formula	symmetry	system	functional	remark	result
CaSrGe	Pnma	-	r2SCANh	-	net magnetic moment 0.0 μB per atom
angelellite (Fe₄O₁₁As₂)	P1̄	-	r2SCAN+U	-	formation energy -1.6 eV per atom
V2IrC	P63/mmc	-	DFT-r2SCAN	-	bulk modulus 293 GPa
Ca3Ti2O7	Cmc21	compare: mixture	LDA against the same mixture relaxed again	-	energy in LDA above the mixture of its competing phases -9 meV per atom
Ni₂MgSc₆	Immm	(100) surface, spin polarisation off	DFT-r2SCAN	-	work function 3.0 eV
B20 rhodium silicide	P2₁3	(100) surface	DFT-r2SCAN	-	surface energy 1.5 J/m²
Bi₃CaO₆	R3̄	-	r2SCAN+rVV10	-	least plasma energy over polarisations 1.04 eV; ratio of the second-greatest to the greatest of the three principal plasma energies 0.23; share of sunlight that a flat surface absorbs 73 %; transmittance of daylight through a film 10 nm thick 82 %; plasmonic quality −ε1/ε2 at 633 nm 0.00; reflectance at 633 nm 15 %
hexagonal yttrium oxysulfide	-	-	r2SCAN+rVV10	-	formation energy -3.6 eV per atom
Nb2CuSi2	P4/mbm	(211) surface	DFT-r2SCAN	-	work function 4.5 eV
SrCuF4	I4/mcm	-	r2SCAN+U	-	shear modulus 27 GPa; Young's modulus 73 GPa
AlYN₂	Pmc2₁	-	DFT-HSE06	-	formation energy -1.4 eV per atom
ordered ZnSe₀.₂S₀.₈	I4̄m2	-	DFT-r2SCAN	-	formation energy -0.9 eV per atom
Zr₄ScN₄	I4/m	-	r2SCAN with the coupling to phonons	-	Sommerfeld coefficient γ in r2SCAN, with any correction for spin-orbit coupling 14.67 mJ/(mol K²)
zircon-type cerium(IV) silicate	-	-	Boltzmann equation in r2SCAN	-	share of the lattice thermal conductivity that is tunnelling between modes at 300 K by the Boltzmann equation in r2SCAN 3.00 %; ratio of the best direction's lattice thermal conductivity to the worst's at 300 K by the Boltzmann equation in r2SCAN 1.26; lattice thermal conductivity in its worst direction at 300 K by the Boltzmann equation in r2SCAN 10.29 W/(m K); mean width of the phonons, as a share of their frequency, in r2SCAN at 300 K 1.2 %; mean lattice thermal conductivity in r2SCAN at 300 K 11.2 W/(m K)
spinel Rh₂CdO₄	-	temperature: 300	DFT-PBEsol	-	lattice thermal conductivity along c at 300 K by the Boltzmann equation in PBEsol 22.04 W/(m K)
InFe₃Ge₂	P6/mmm	(303̄1) surface	DFT-r2SCAN	-	surface energy 1.4 J/m²
SnNi₂Mg₂	P4/mbm	-	DFT-r2SCAN	-	density 5.72 g/cm³; energy above competing phases 94 meV/atom; cohesive energy 3.32 eV/atom; states at Fermi level 0.53 per eV per atom
LiNb2O5	Cc	-	DFT-r2SCAN	-	formation energy -2.7 eV per atom
RhRuHfSc	F4̄3m	(110) surface	DFT-r2SCAN	-	work function 4.2 eV
Be₂ZnTe₃	Imm2	temperature: 600, bands: hse06, carriers: holes, doping: 19	derived from AMSET without the carriers' screening of phonons (r2SCAN's bands fitted to HSE06's, with spin-orbit coupling), and from the phonons' Boltzmann equation (r2SCAN+rVV10)	-	peak figure of merit with holes at 600 K for the lattice scaled from 300 K 0.091
scheelite-type calcium selenate	-	-	DFT-r2SCAN	-	calculated band gap 4.5 eV
IrGdSr₂O₆	C2/m	-	DFT-HSE06	-	calculated band gap 0.8 eV
NiFe₃P₂	Pmm2	-	DFT-r2SCAN	the magnetic order is undecided	net magnetic moment 0.0 μB per atom
Pd₃Sr₂Sb₄	I4/mmm	-	DFT-r2SCAN	-	highest vibration at Γ, without the longitudinal shift 182 cm⁻¹